Computed values

the gas-phase reaction AlH2(hmds) → AlH + SiMe3(NHSiMe3) (hmds: bis(trimethylsilyl)amido) was studied in CCSD(T)//PBE0-D3(BJ) (remark: not checked against measurements), where its activation enthalpy at 298 K (one step) equals 292.4 kJ/mol. the gas-phase protolysis Rh(Me-amd)(CO)2 + HCl → RhCl(CO)2 + HMe-amd (HMe-amd: N,N'-dimethylacetamidine, Me-amd: N,N'-dimethylacetamidinate) was studied in PBE0-D3(BJ)//ωB97X-D3(BJ) (remark: the same calculation in ωB97M-V missed its lab check on activation energies; the saddle lies below the separated products), where its activation enthalpy at 298 K (from separated reactants, singlet path) equals -28.7 kJ/mol. Within ωB97M-V//PBE0-D3(BJ), the gas-phase reaction GaMe2(NMe2) → GaHMe2 + MeN=CH2 (remark: not checked against measurements) is found to have an activation enthalpy at 298 K (one step) of 165.6 kJ/mol, a Gibbs energy of activation at 298 K and 1 bar (one step) of 166 kJ/mol, a Gibbs energy of activation at 500 K and 1 bar (one step) of 166 kJ/mol and a Gibbs energy of activation at 700 K and 1 bar (one step) of 165 kJ/mol. the homogeneous gas reaction in which SiH₂Cl₂ and AlCl₃ swap ligands to yield SiHCl₃ and AlHCl₂ was studied in CCSD(T)//ωB97X-D3(BJ) (remark: not checked against measurements), where its activation enthalpy at 298 K (from separated reactants, singlet path) equals 71.7 kJ/mol. Within PBE0-D3(BJ)//ωB97X-D3(BJ), the gas-phase protolysis MoH2Cp2 + HI → MoHCp2I + H2 (remark: the same calculation in ωB97M-V missed its lab check on activation energies) is found to have an activation enthalpy at 298 K (from separated reactants, singlet path) of 65.5 kJ/mol. the gas-phase abstraction MoCl5 + CH3 → MoCl4 + CH3Cl was studied in r²SCAN-D4//ωB97X-D3(BJ) (remark: the same calculation in ωB97M-V missed its lab check on activation energies), where its activation enthalpy at 298 K (from separated reactants, triplet path) equals 4.0 kJ/mol. the gas-phase reaction MoH2Cp2 + Si(OH)(NH2)3 → MoH(OSi(NH2)3)Cp2 + H2 (second reactant: a molecular model of a silanol on nitride; surface modeled: silicon nitride) was studied in PW6B95-D3(BJ)//ωB97X-D3(BJ) (remark: not checked against measurements), where its activation enthalpy at 298 K (from separated reactants, singlet path) equals 187.2 kJ/mol. the gas-phase reaction Zr(MeCp)2Me(OMe) + H2O → Zr(MeCp)2(OH)(OMe) + CH4 was studied in PBE0-D3(BJ) (remark: not checked against measurements; the barrier from the reactants' complex may be much higher), where its activation enthalpy at 298 K (one step, from separated reactants) equals 39.4 kJ/mol and its activation entropy at 298 K and 1 bar (one step, from separated reactants) equals -170 J/(mol K). Within ωB97M-V//PBE0-D3(BJ), the gas-phase reaction WMe6 + NH3 → WMe5(NH2) + CH4 (remark: not checked against measurements; the barrier from the reactants' complex may be much higher) is found to have an activation enthalpy at 298 K (one step, from separated reactants) of 59.4 kJ/mol, a Gibbs energy of activation at 298 K and 1 bar (one step, from separated reactants) of 110 kJ/mol, a Gibbs energy of activation at 500 K and 1 bar (one step, from separated reactants) of 143 kJ/mol and a Gibbs energy of activation at 700 K and 1 bar (one step, from separated reactants) of 176 kJ/mol. Within PBE0-D3(BJ)//ωB97X-D3(BJ), TaBr₅ + SiH₄ → Ta(SiH₃)Br₄ + HBr (silylation, gas phase) (remark: not checked against measurements) is found to have an activation enthalpy at 298 K (from separated reactants, singlet path) of 117.9 kJ/mol. the gas-phase reaction Ru(hfac)3 + H2O → Ru(OH)(hfac)2 + Hhfac (hfac: hexafluoroacetylacetonato) was studied in ωB97M(2)//PBE0-D3(BJ) (remark: not checked against measurements; the saddle lies below the separated products; a lower saddle may have been missed; the barrier from the reactants' complex may be much higher), where its activation enthalpy at 298 K (one step, from separated reactants) equals 110.8 kJ/mol. the gas-phase reaction Zr(NEtMe)4 + NH3 → Zr(NH2)(NEtMe)3 + HNEtMe was studied in ωB97M-V//PBE0-D3(BJ) (remark: not checked against measurements; the barrier from the reactants' complex may be much higher), where its activation enthalpy at 298 K (one step, from separated reactants) equals 14.0 kJ/mol, its Gibbs energy of activation at 298 K and 1 bar (one step, from separated reactants) equals 64 kJ/mol, its Gibbs energy of activation at 500 K and 1 bar (one step, from separated reactants) equals 98 kJ/mol and its Gibbs energy of activation at 700 K and 1 bar (one step, from separated reactants) equals 130 kJ/mol. the gas-phase reaction Zn(OEt)2 → Zn(OH)(OEt) + C2H4 was studied in ωB97M(2)//PBE0-D3(BJ) (remark: not checked against measurements), where its activation enthalpy at 298 K (one step) equals 251.9 kJ/mol. the gas-phase reaction Al(C2H5)2(CH3O) → AlH(C2H5)2 + HCHO was studied in r²SCAN-D4//PBE0-D3(BJ) (remark: the same calculation in ωB97M-V missed its lab check on main-group barriers; the saddle lies below the separated products), where its activation enthalpy at 298 K (one step) equals 179.4 kJ/mol. Within ωB97M-V//ωB97X-D3(BJ), the gas-phase ligand exchange Co(CH2CHCH2)(CO)3 + SiH3N(CH3)2 → Co(N(CH3)2)(CO)3 + SiH3CH2CHCH2 (remark: not checked against measurements) is found to have an activation enthalpy at 298 K (from separated reactants, triplet path) of 161.1 kJ/mol. the gas-phase protolysis NiCp2 + N2H4 → Ni(NH2NH)Cp + CpH was studied in PBE0-D3(BJ)//ωB97X-D3(BJ) (remark: the same calculation in ωB97M-V missed its lab check on activation energies), where its activation enthalpy at 298 K (from separated reactants, singlet path) equals 112.6 kJ/mol. the gas-phase reaction Al(nPr)3 → AlH(nPr)2 + propene was studied in ωB97M(2)//PBE0-D3(BJ) (remark: the same calculation in ωB97M-V missed its lab check), where its activation enthalpy at 298 K (one step) equals 120.8 kJ/mol. Within r²SCAN+rVV10//PBE0-D3(BJ), the gas-phase reaction SiF2(CH3)2 → SiF(CH2)(CH3) + HF (remark: the same calculation in ωB97M-V missed its lab check on main-group barriers; the saddle lies below the separated products) is found to have an activation enthalpy at 298 K (one step) of 363.2 kJ/mol. Within ωB97M-V//PBE0-D3(BJ), the gas-phase reaction Si(CH3)3(OCH(CH2N(CH3)2)(CH3)) → CH3CHCHN(CH3)CH3 + Si(CH3)3(OH) (remark: this method missed its lab check on main-group barriers) is found to have an activation enthalpy at 298 K (one step) of 262.3 kJ/mol. Within CCSD(T)//PBE0-D3(BJ), the gas-phase reaction AlBr3 + H2O → AlBr2(OH) + HBr (remark: not checked against measurements; the saddle lies below the separated products; the reactants first form a complex; the barrier from the reactants' complex may be much higher) is found to have an activation enthalpy at 298 K (one step, from separated reactants) of -11.5 kJ/mol. the gas-phase reaction Si(NEt2)(OMe)3 → Si(NHEt)(OMe)3 + C2H4 was studied in CCSD(T)//PBE0-D3(BJ) (remark: not checked against measurements), where its activation enthalpy at 298 K (one step) equals 286.3 kJ/mol. Within ωB97M-V//ωB97X-D3(BJ), the gas-phase oxidative addition Pt(CH3)2(cod) + CH3OH → PtH(CH3O)(CH3)2(cod) (cod: 1,5-cyclooctadiene) (remark: this method missed its lab check on activation energies; part of the path wasn't followed, so the barrier may be higher) is found to have an activation enthalpy at 298 K (from separated reactants, singlet path) of 189.8 kJ/mol. the gas-phase silylation Al(CH3)2Cl + SiHCl3 → Al(SiCl3)(CH3)2 + HCl was studied in CCSD(T)//ωB97X-D3(BJ) (remark: not checked against measurements), where its activation enthalpy at 298 K (from separated reactants, singlet path) equals 166.5 kJ/mol. the gas-phase reaction Al(CH3CH(CH2)CH3)2(CH3O) → Al(CH3CH(CH2)CH3)(CH3O)(CH3) + CH3CHCH2 was studied in ωB97M(2)//PBE0-D3(BJ) (remark: the same calculation in ωB97M-V missed its lab check on main-group barriers), where its activation enthalpy at 298 K (one step) equals 166.7 kJ/mol.